First-principles data

* Cd4ZnS3Se2 (R3m, rhombohedral): r2SCAN+SOC computed direct band gap 1.123 eV
* Heusler TiFe2Sn (Fm-3m, cubic): vdW-DF3-opt2 computed bandgap 0.00 eV